AM05 run on intermetallic TiRu5Al4 (No. 123), 5 GPa finished: DOS within ~0.2 eV of E_F = 0.743 states/eV per atom
r2SCAN+D3(BJ) run on Sn2SSe3 (No. 12), C2/m atomic arrangement with 46% mixed pairs finished: calculated E_g = 1.8 eV
r2SCAN+D3(BJ) run on C6H8As2O4 (No. 14) finished: calculated E_g = 0.0 eV
N12 run on intermetallic Pt9AlSn2 (No. 123) finished: DOS within ~0.4 eV of E_F = 0.427 states/eV per atom
r²SCAN run on SnGeSe2 (No. 47) finished: relative energy vs. C2/m ordering = 24.01 meV/atom
LDA run on Mg3Pt2In2 (R-3m) finished: DOS within ~0.2 eV of E_F = 0.294 states/eV per atom
MACE-MPA-0 (machine-learned potential) run on Ca6Cd2N (calcium cadmium nitride) (No. 225), biaxial ε_∥ = -1%, (111) plane finished: strain energy = 1.151 meV/atom, ⟨σ_∥⟩ (tension positive) = -0.651 GPa
SevenNet-0+D3(BJ) (machine-learned potential) run on CH3N3O2S (No. 2) (remark: doubtful: it relaxed to a cell whose proportions differ from the given one's by over 8%) finished: E_form = -0.3 eV/atom
GGA-PBEsol run on Co3RuPtNi3 (Fmmm) finished: calculated E_g = 0.0 eV
r²SCAN run on intermetallic Ag2AuGa4 (No. 12) finished: lowest zone-center optical phonon frequency (negative if imaginary) = 40.13 cm-1
GGA-PBEsol run on AlNbO4 (aluminum niobium oxide) (No. 18), biaxial ε_∥ = -1%, (100) plane (remark: without LO-TO splitting) finished: ω_max(Γ) = 830 cm-1
LDA run on face-centered cubic Ta (remark: doubtful: the cell is unstable against strain in DFT) finished: elastic stiffness constant C11 = 80.85 GPa, elastic stiffness constant C12 = 274.8 GPa, elastic stiffness constant C44 = 25.22 GPa